Calculations on (cyclopentadienyl)tris(dimethylamido)hafnium adsorbed on a full inhibitor layer of 1,2,4-triazole (bound by triazole + OH* → C2H2N3* + H2O; 4.2 per nm²) on OH-terminated amorphous HfO2 (6.7 OH nm⁻²) (1.19 nm² cell) with transition-state theory on optB88-vdW//r2SCAN+rVV10 (remark: not checked against measurements; one patch of a glass that a learned potential made; with estimated vibrations) yield a log10(k_des/s⁻¹) for molecular desorption at 150 °C of 11.1.